Computed values

hexagonal InZnTi₄N₂ (P6̄m2), -3% uniaxial strain along [1-100], other dimensions held | LAK | calculated bandgap energy: 0.0 eV